DFT results

Crystal & Space group & Case & Functional & Remark & Calculated band gap [eV] \\
\hline
Ga$_{2}$Cd & I4/mmm, No. 139 & constrained to the InGa$_{2}$ lattice & HSE & doubtful: it relaxed to a cell whose proportions differ from the given one's by over 8% & 0.0 \\